Bi<sub>2</sub>PtNiO<sub>8</sub> (space group P2/m, No. 10); r2SCAN (remark: doubtful: the average over energy may be far from the value at the Fermi level itself, and can even change the other way); DOS near E<sub>F</sub> (about ±0.4 eV): 0.206 states/eV per atom
TaZr<sub>4</sub>Ge<sub>3</sub> (space group I4/mcm, No. 140); HSE06; DOS near E<sub>F</sub> (about ±0.4 eV): 0.457 states/eV per atom
Ag<sub>7</sub>PrO<sub>12</sub> (space group Im-3, No. 204), +2.25% uniaxial deformation along [110], cell otherwise fixed; MS-PBEl; DOS near E<sub>F</sub> (about ±0.4 eV): 0.312 states/eV per atom
ZrScP<sub>2</sub> (space group P4/mmm, No. 123); r2SCAN; DOS near E<sub>F</sub> (about ±0.4 eV): 0.332 states/eV per atom; energy relative to the R-3m ordering: -0.288 meV/atom
VNb<sub>2</sub>N<sub>3</sub> (space group Cm, No. 8), -1.2% [100] uniaxial strain; PBEsol; DOS near E<sub>F</sub> (about ±0.4 eV): 0.304 states/eV per atom; strain energy: 2.534 meV/atom; uniaxial stress σ (positive in tension): -6.752 GPa
ReMo<sub>3</sub>S<sub>6</sub>Te<sub>2</sub> (space group Cm, No. 8); mBEEF; DOS near E<sub>F</sub> (about ±0.4 eV): 0.241 states/eV per atom
Zr2MnCu (space group Immm), -3% biaxial strain in the (001) plane; optB88-vdW; DOS near E<sub>F</sub> (about ±0.4 eV): 0.862 states/eV per atom
Al<sub>3</sub>B<sub>3</sub>N<sub>4</sub>Sb<sub>2</sub> (space group P3m1, No. 156); LDA (remark: doubtful: the average over energy may be far from the value at the Fermi level itself, and can even change the other way); DOS near E<sub>F</sub> (about ±0.4 eV): 0.136 states/eV per atom
USb<sub>2</sub> (space group P4/nmm, No. 129), +1.5% [110] uniaxial strain; PBEsol; DOS near E<sub>F</sub> (about ±0.4 eV): 2.172 states/eV per atom; largest atomic spin magnetic moment: 1.788 μB; strain energy: 2.844 meV/atom; uniaxial stress σ (positive in tension): 2.410 GPa; vs observed: unstrained USb2 (ZrSiS type, P4/nmm): ordered moment 1.9 μB (for U)
VMo<sub>3</sub>S<sub>8</sub> (space group Imm2, No. 44); MS0; DOS near E<sub>F</sub> (about ±0.4 eV): 0.258 states/eV per atom
TiVO4 (space group Pmc21), +0.75% biaxial strain in the (001) plane; BLYP; DOS near E<sub>F</sub> (about ±0.4 eV): 0.212 states/eV per atom; spin polarization around the Fermi energy: 77.32 %; largest atomic spin magnetic moment: 0.981 μB
Sc8Te3Se (space group Amm2); r2SCAN; DOS near E<sub>F</sub> (about ±0.4 eV): 0.821 states/eV per atom